## rhombohedral TiNiSi4(11-20) surface (space group R-3m), 3.7 Å film
RPBE results
remark: doubtful: it includes the strain energy of another functional's geometry
surface formation energy: 1.35 J/m^2

## hexagonal YGa2(11-20) surface (space group P6/mmm), 8.5 Å film
DFT (r2SCAN) results
remark: doubtful: it includes the strain energy of another functional's geometry
surface formation energy: 1.42 J/m^2

## Co2NiSi6 (space group P-3m1), (10-10) surface, 13.0 Å film
MACE-MPA-0 (machine-learned potential) results
surface formation energy: 1.64 J/m^2

## cubic MoCoSi(110) surface (space group F-43m), 3.9 Å film
SevenNet-0 (machine-learned potential) results
surface formation energy: 1.91 J/m^2

## Ta2N (space group P-3m1), (10-10) surface, 5.4 Å film
DFT (r2SCAN) results
remark: doubtful: it includes the strain energy of another functional's geometry
surface formation energy: 3.20 J/m^2

## Hf2Cd (space group I4/mmm), (001) surface, 6.9 Å film
MACE-MPA-0 (machine-learned potential) results
surface formation energy: 2.45 J/m^2

## beta-MoSi2(0001) surface (space group P6222), 11.0 Å film
DFT (PBEsol) results
surface formation energy: 2.29 J/m^2

## beta-Ga2O3(100) surface (space group C2/m), 11.9 Å film
DFT-LDA results
remark: doubtful: it includes the strain energy of another functional's geometry
surface formation energy: 0.88 J/m^2

## NiW (space group P4/mmm), (110) surface, 9.4 Å film
DFT (r2SCAN) results
surface formation energy: 3.01 J/m^2

## trigonal ScGaN2(11-20) surface (space group P3m1), 8.5 Å film
DFT (PBEsol) results
remark: doubtful: it includes the strain energy of another functional's geometry
surface formation energy: 1.52 J/m^2

## monoclinic PbSeO3(001) surface (space group P21/m), 6.4 Å film
DFT (r2SCAN) results
surface formation energy: 0.16 J/m^2

## orthorhombic PbSn3O8(100) surface (space group Cmmm), 3.4 Å film
DFT (PBEsol) results
surface formation energy: 1.52 J/m^2

## tetragonal AgPdMn2As2(001) surface (space group P-4m2), 19.5 Å film
DFT (PBEsol) results
remark: not the ground state
surface formation energy: 0.74 J/m^2

## tetragonal BaSrRuO4(100) surface (space group I4mm), 5.8 Å film
DFT (PBEsol) results
surface formation energy: 1.15 J/m^2

## tetragonal NbP(110) surface (space group I41md), 4.7 Å film
DFT (PBE) results
remark: doubtful: it includes the strain energy of another functional's geometry
surface formation energy: 1.97 J/m^2

## cuprite (Cu2O), (111) surface plane, 4.8 Å film
MACE-MPA-0 (machine-learned potential) results
surface formation energy: 0.76 J/m^2